## (Be, Ti)-codoped w-AlN with Be on 16.7% and Ti on 16.7% of cation sites, stress-free, one Al32Be8Ti8N48 SQS, homogeneous ferroelectric reversal along the path through the layered-hexagonal nonpolar reference
DFT (LDA) results
remark: the same calculation in r2SCAN+rVV10 missed its lab check; real films switch at far lower fields
intrinsic Ec from the steepest slope of the path (forward): 12.9 MV/cm
theoretical intrinsic coercivity from the steepest slope of the polarization-reversal path, backward: 12.9 MV/cm

## otherwise H-passivated Si(001)-2×1 surface with rebonded SB steps, reaction GeCl4(g) → GeCl3* + Cl* (dissociative adsorption) at the two atoms of the upper terrace's last dimer (bare Si and bare Si), cell cross-section 4.73 nm² parallel to the surface
transition-state theory on HSE06-D3(BJ)//r2SCAN+rVV10 results
remark: r2SCAN+rVV10 missed its lab check on barriers
log10 of the gas-surface reaction rate in s⁻¹ per free site at a reactant gas pressure of 1 Torr and 400 °C: 3.6
log10 of the gas-surface reaction rate in s⁻¹ per free site at a reactant gas pressure of 1 Torr and 600 °C: 3.2
log10 of the gas-surface reaction rate in s⁻¹ per free site at a reactant gas pressure of 1 Torr and 800 °C: 3.0
log10 of the gas-surface reaction rate in s⁻¹ per free site at a reactant gas pressure of 1 Torr and 1000 °C: 2.9
log10 of the rate constant in s⁻¹ from the adsorbed state at 400 °C: 10.9
log10 of the rate constant in s⁻¹ from the adsorbed state at 600 °C: 11.2